Computed values

| Compound | Space group | Case | Theory | Remark | Result |
|---|---|---|---|---|---|
| TeAsCl | - | neutral Cl vacancy (V_Cl) in a sheet, supercell of 36 atoms | WC | - | cell spin magnetic moment 0.995 μB; max. atomic spin moment ms 0.062 μB |
| MgZn7O8 | C2 | neutral Zn vacancy (site 1 of 4), 32-atom cell | HSE06 | - | cell spin magnetic moment 2 μB; max. atomic spin moment ms 0.598 μB |
| trigonal Al3Ga5Te3Se5 | #156 | substitutional Fe on the Ga site (Fe_Ga) (site 4 of 5), 1 of 15 replaced | LDA | doubtful: the moment doesn't fit the electron count, so bands are partly filled on this k-mesh | cell spin magnetic moment 3.692 μB; max. atomic spin moment ms 3.001 μB |
| tetragonal Mn2WSi | #123 | substitutional Ge on the Si site (Ge_Si), 1 of 8 replaced | PBEsol | doubtful | cell spin magnetic moment 0.402 μB; max. atomic spin moment ms 0.031 μB |
| hexagonal HCoOCl | #186 | substitutional Fe on the Co site (Fe_Co), 25% Fe-doped | r2SCAN+rVV10 | - | cell spin magnetic moment 13 μB; max. atomic spin moment ms 3.568 μB |
| B-V2O5 | #15 | substitutional Cl on the O site (Cl_O) (site 1 of 3), 10% Cl-doped | TM | - | cell spin magnetic moment 1 μB; max. atomic spin moment ms 0.567 μB |
| hexagonal Ga3N2As | #186 | neutral Ga vacancy (V_Ga) (next to 3 N), supercell of 48 atoms | r2SCAN | doubtful | cell spin magnetic moment 0.333 μB; max. atomic spin moment ms 0.037 μB |
| rhombohedral Al2SrAs2 | #166 | substitutional Ge on the Al site (Ge_Al), 1 of 14 replaced | optB88-vdW | doubtful | cell spin magnetic moment 0.003 μB; max. atomic spin moment ms 0.000 μB |
| Cu2HgSnS4 | I-42m | Mo substituting for Hg, 1 in 4 | HSE06 | doubtful | cell spin magnetic moment 2 μB |
| trigonal Zn3Be3SeTe5 | #156 | substitutional I on the Te site (I_Te) (site 5 of 5), 1 of 15 replaced | BEEF-vdW | doubtful | cell spin magnetic moment 0.232 μB; max. atomic spin moment ms 0.024 μB |
| wolframite-type TaGaO4 | - | substitutional Li on the Ga site (Li_Ga), 1 of 4 replaced | r2SCAN | - | cell spin magnetic moment 2 μB; max. atomic spin moment ms 0.350 μB |
| orthorhombic Cu2AgPS4 | #31 | substitutional C on the S site (C_S) (site 1 of 3), 1 of 16 replaced | r2SCAN+D3(BJ) | - | cell spin magnetic moment 1.953 μB; max. atomic spin moment ms 0.412 μB |
| orthorhombic Zn3CdO4 | #31 | substitutional Cu on the Cd site (Cu_Cd), 1 of 4 replaced | r2SCAN+D3(BJ)-ATM | - | cell spin magnetic moment 1 μB; max. atomic spin moment ms 0.661 μB |
| hexagonal TlBa2PCl2 | #187 | neutral Tl-on-Ba antisite (Tl_Ba), supercell of 24 atoms | AM05 | - | cell spin magnetic moment 0.997 μB; max. atomic spin moment ms 0.234 μB |
| trigonal VInBaF6 | #156 | neutral Cu in an interstitial position (Cu_i), supercell of 27 atoms | r2SCAN | - | cell spin magnetic moment 7 μB; max. atomic spin moment ms 1.895 μB |
| tetragonal La2BaS4 | #122 | substitutional Sb on the S site (Sb_S), 1 of 16 replaced | PBEsol | doubtful | cell spin magnetic moment 0.107 μB; max. atomic spin moment ms 0.033 μB |